indium gallium zinc oxide (ZnInGaO4) [#160], Pt at the Ga position (Pt_Ga), ordered structure, charge state -1, off-center Pt, free-carrier scattering neglected, defect concentration 1 × 10²⁰ cm⁻³ / HSE06 (partly with r2SCAN force constants) + T-matrix and Boltzmann transport (remark: the same calculation in r2SCAN missed its lab check on dopants that give free carriers; the defect's scattering is probably a little low; the real, disordered material conducts heat much less well) / in-plane (⊥ c) lattice thermal conductivity at 300 K: 19.3 W m⁻¹ K⁻¹ / lattice thermal conductivity along the c axis at 300 K: 14.3 W m⁻¹ K⁻¹
β-gallium oxide [#12], Ni at the Ga position (Ni_Ga), direction-averaged, octahedral Ga position, defect charge +1, N_defect = 1 x 10^20 cm^-3, carrier scattering of phonons omitted / PBEsol (partly with r2SCAN force constants) + T-matrix and Boltzmann transport (remark: the same calculation in r2SCAN missed its lab check on dopants that give free carriers; the change in the bonds probably reaches beyond the atoms calculated) / lattice thermal conductivity at 300 K with defect scattering from the mass difference only: 16.9 W m⁻¹ K⁻¹
alpha-alumina, vanadium at the Al position, +2 charge state, 1 × 10²⁰ defects per cm³, excluding scattering by free carriers, isotropic average / r2SCAN + T-matrix and Boltzmann transport (remark: this method missed its lab check on dopants that give free carriers; the defect's scattering is probably a little low) / lattice thermal conductivity κ_L at 300 K for a boundary mean free path of 20 nm: 11.1 W m⁻¹ K⁻¹ / lattice thermal conductivity κ_L at 300 K for a boundary mean free path of 100 nm: 18.0 W m⁻¹ K⁻¹ / lattice thermal conductivity κ_L at 300 K for a boundary mean free path of 1000 nm: 26.8 W m⁻¹ K⁻¹
beta-Si3N4 [P63/m], Se on N's site, 2c (on the threefold axis) N site, charge -1, no free-carrier scattering, averaged over directions / HSE06 (partly with r2SCAN force constants) + T-matrix and Boltzmann transport (remark: the same calculation in r2SCAN missed its lab check on dopants that give free carriers; the defect's scattering is probably a little low; may not be converged in the phonon mesh; rough, as it's largely extrapolated to long waves; this method makes the pure crystal's conductivity far too high) / lattice thermal conductivity at 300 K for a defect concentration of 1 × 10²¹ cm⁻³: 26.9 W m⁻¹ K⁻¹
zinc oxide (ZnO), B at the O position (B_O), orientationally averaged, 1×10²⁰ cm⁻³ defects in the +3 charge state, B displaced on relaxation into an interstitial–vacancy-like pair, without phonon–carrier scattering / PBEsol (partly with r2SCAN force constants) + T-matrix and Boltzmann transport (remark: the same calculation in r2SCAN missed its lab check on dopants that give free carriers; the defect's scattering is probably a little low; from a small supercell, whose images affect the defect strongly; the force constants are rough) / lattice thermal conductivity κ_L at 300 K for a boundary mean free path of 20 nm: 6.33 W m⁻¹ K⁻¹ / lattice thermal conductivity κ_L at 300 K for a boundary mean free path of 100 nm: 9.34 W m⁻¹ K⁻¹ / lattice thermal conductivity κ_L at 300 K for a boundary mean free path of 1000 nm: 13.0 W m⁻¹ K⁻¹
zinc-blende GeSi [F-43m], Ir on Si's site, ordered model, charge +1, no free-carrier scattering, 1e20 defects/cm³ / PBEsol (partly with r2SCAN force constants) + T-matrix and Boltzmann transport (remark: the same calculation in r2SCAN missed its lab check on dopants that give free carriers; from a small supercell, whose images affect the defect strongly; the real, disordered material conducts heat much less well) / lattice thermal conductivity at 300 K with defect scattering from the mass difference only: 40.0 W m⁻¹ K⁻¹ / phonon thermal conductivity at 300 K with defect-induced force-constant changes but no mass difference: 71.8 W m⁻¹ K⁻¹
diamond (carbon), substitutional Zn impurity (Zn_C), defect conc. 1E20/cm³, zero charge, 2 unpaired e⁻ / r2SCAN + T-matrix and Boltzmann transport (remark: this method missed its lab check; leaves out scattering by the defect's spin or reorientation; rough, as its spin state depends on the k-points) / lattice thermal conductivity at 300 K with defect scattering from the mass difference only: 630 W m⁻¹ K⁻¹ / phonon thermal conductivity at 300 K with defect-induced force-constant changes but no mass difference: 330 W m⁻¹ K⁻¹
3C-silicon carbide, F at the C position (F_C), q = +2, S = 1/2, no scattering by free electrons or holes / PBEsol (partly with r2SCAN force constants) + T-matrix and Boltzmann transport (remark: the same calculation in r2SCAN missed its lab check on dopants that give free carriers; the defect's scattering is probably a little low; leaves out scattering by the defect's spin or reorientation; may not be converged in the phonon mesh; from a small supercell, whose images affect the defect strongly; rough, as an atom is too loosely held to be harmonic) / k_L (300 K, defect conc. 1e17 cm⁻³): 481 W m⁻¹ K⁻¹ / κ_lat(300 K) at a defect concentration of 1×10¹⁸ cm⁻³: 466 W m⁻¹ K⁻¹ / κ_L at 300 K with 1 × 10¹⁹ defects/cm³: 383 W m⁻¹ K⁻¹ / lattice thermal conductivity (LTC) with 1 × 10^20 defects/cm^3 at T = 300 K: 184 W m⁻¹ K⁻¹
rutile tin dioxide, Cr at the Sn position (Cr_Sn), zero charge, 2 unpaired e⁻, directional avg. / PBEsol (partly with r2SCAN force constants) + T-matrix and Boltzmann transport (remark: the same calculation in r2SCAN missed its lab check; leaves out scattering by the defect's spin or reorientation; sensitive to a small gap between the defect's levels) / k_L (300 K, defect conc. 1e17 cm⁻³): 38.4 W m⁻¹ K⁻¹ / κ_lat(300 K) at a defect concentration of 1×10¹⁸ cm⁻³: 38.3 W m⁻¹ K⁻¹ / κ_L at 300 K with 1 × 10¹⁹ defects/cm³: 37.5 W m⁻¹ K⁻¹ / lattice thermal conductivity (LTC) with 1 × 10^20 defects/cm^3 at T = 300 K: 32.0 W m⁻¹ K⁻¹ / lattice thermal conductivity at 300 K for a defect concentration of 1 × 10²¹ cm⁻³: 17.5 W m⁻¹ K⁻¹
indium arsenide (InAs), Mn at the In position (Mn_In), charge state -1, 5 unpaired electrons, free-carrier scattering neglected, defect concentration 1 × 10²⁰ cm⁻³ / r2SCAN + T-matrix and Boltzmann transport (remark: this method missed its lab check on dopants that give free carriers; leaves out scattering by the defect's spin or reorientation; the change in the bonds probably reaches beyond the atoms calculated; the host's gap nearly or wholly closes in this functional) / lattice thermal conductivity at 300 K with defect scattering from the mass difference only: 21.0 W m⁻¹ K⁻¹
gallium arsenide (GaAs), interstitial B atom (B_i), q = -1, defect density 1×10²⁰ cm⁻³, without phonon-carrier scattering / r2SCAN + T-matrix and Boltzmann transport (remark: this method missed its lab check on dopants that give free carriers; the defect's scattering is probably a little low) / LTC at 300 K with the defect modelled as massless and altering only the interatomic force constants: 15.5 W m⁻¹ K⁻¹
aluminum arsenide (AlAs), Ta at the Al position (Ta_Al), +2 charge state, excluding phonon scattering by free carriers / r2SCAN + T-matrix and Boltzmann transport (remark: this method missed its lab check on dopants that give free carriers; the defect's scattering is probably a little low) / k_L (300 K, defect conc. 1e17 cm⁻³): 99.7 W m⁻¹ K⁻¹ / κ_lat(300 K) at a defect concentration of 1×10¹⁸ cm⁻³: 93.1 W m⁻¹ K⁻¹ / κ_L at 300 K with 1 × 10¹⁹ defects/cm³: 64.5 W m⁻¹ K⁻¹ / lattice thermal conductivity (LTC) with 1 × 10^20 defects/cm^3 at T = 300 K: 25.8 W m⁻¹ K⁻¹ / lattice thermal conductivity at 300 K for a defect concentration of 1 × 10²¹ cm⁻³: 8.31 W m⁻¹ K⁻¹